When Ce2BiSbTe2 (P-4m2) is calculated with r2SCAN+rVV10, the average volume per atom is 30.8 Å3/atom.

When PmSmHo2N4 (P2/m) is calculated with r2SCAN meta-GGA, the average volume per atom is 15.3 Å3/atom.

We ran r2SCAN meta-GGA on TlIrOsO6 (Imma) and found that its average volume per atom is 14.1 Å3/atom.

We ran r2SCAN meta-GGA on Sc3Pd (Immm) and found that its average volume per atom is 21.1 Å3/atom.

When Ag3InGa2 (Pmmn) is calculated with r2SCAN meta-GGA, the average volume per atom is 18.2 Å3/atom.

When YRh4GaSn2 (R-3m) is calculated with r2SCAN meta-GGA, the average volume per atom is 17.1 Å3/atom.

When HgFePuO6 (P-31c) is calculated with r2SCAN+U, the average volume per atom is 13.3 Å3/atom.

When VW2B4 (Immm) is calculated with r2SCAN meta-GGA, the average volume per atom is 9.3 Å3/atom.